DFT results

* Ti2Ni3 (I4/mmm, no. 139): HSEsol density of states within about 0.4 eV of the Fermi level 0.453 states/eV per atom
* NiO2, two-dimensional (2D) nanosheet, 2L, θ = 0°, O aligned over a deeper O atom: LDA electron affinity 7.17 eV
* Ti2CO (P4/mmm, no. 123): rMS-RPBEl density of states within about 0.4 eV of the Fermi level 0.453 states/eV per atom
* Sr2FeRuO6 (Fm-3m): HSE06 lattice constant a 7.838 Å, density 5.905 g/cm³, mean distance to the nearest neighbour 2.105 Å, mean distance from Sr to its 12 nearest neighbours 2.771 Å